With HSE06, we obtain for Hf$_4$SiP [I422, #97] a density of states within about 0.2 eV of the Fermi level of 0.307 states/eV per atom.